Calculated properties

Task: estimate the DFT-HSE06 result for Te3 Y1 in Cmcm.
Answer: computed E_gap 0.00 eV

Task: estimate the DFT-HSE06 result for C26H24Cl6Ga2P2 in P-1.
Answer: computed E_gap 4.84 eV

Q: What does r²SCAN+rVV10 give for C15H20N2O2 in C2?
A: The computed E_gap is 3.21 eV.

Task: estimate the DFT-HSE06 result for Cl5 O1 Pa1 Rb2 in I4mm.
Answer: computed E_gap 5.19 eV

Task: estimate the DFT-HSE06 result for Au2 Pd2 Sn1 in Imma.
Answer: computed E_gap 0.00 eV

Task: estimate the DFT-HSE06 result for RbKSn2Br6 in R3.
Answer: computed E_gap 2.76 eV

Q: What does DFT-r2SCAN give for BiBO3 in Pna21?
A: The computed E_gap is 4.08 eV.

Task: estimate the DFT-r2SCAN result for Pd1 Pt6 Ru1 in P4/mmm.
Answer: computed E_gap 0.00 eV

Task: estimate the DFT-HSE06 result for Ag1 Bi1 Sn2 Te4 in P2/m.
Answer: computed E_gap 0.00 eV

Q: What does DFT-HSE06 give for PtP2S6 in R3?
A: The computed E_gap is 2.09 eV.

Task: estimate the DFT-r2SCAN result for Cr1 Pd12 Sb3 in P4/mmm.
Answer: computed E_gap 0.00 eV

Q: What does DFT-r2SCAN give for As1 C2 Ga1 Mn4 in P-6m2?
A: The computed E_gap is 0.00 eV.

Q: What does r²SCAN+rVV10 give for Cd1 Cl4 In1 K1 in P21/m?
A: The computed E_gap is 3.34 eV.

Q: What does DFT-r2SCAN give for Cu1 Rh5 Ti6 in Immm?
A: The computed E_gap is 0.00 eV.

Task: estimate the DFT-r2SCAN result for Cr1 Ir6 W5 in Immm.
Answer: computed E_gap 0.00 eV

Task: estimate the DFT-HSE06 result for ordered KZnSb0.5As0.5 in P-6m2.
Answer: computed E_gap 0.42 eV